* Si2H6(ads) → 2 SiH3(ads) on Rh(211) with 5.6 preadsorbed Cl atoms per nm², lateral cell area: 1.07 nm²: optB88-vdW//rev-vdW-DF2 (remark: not checked against measurements; an adsorbed state may be short-lived; only a state on top of the layer, and a chemisorbed one may have been missed; it may split as it lands) ΔE_rxn (species adsorbed separately) -3.23 eV
* the reaction Ir(CH2CH)* → Ir* + CH2CH* on Ir(100): rev-vdW-DF2 (remark: this method puts whole depositions too far uphill) ΔE_rxn (species adsorbed separately) -0.22 eV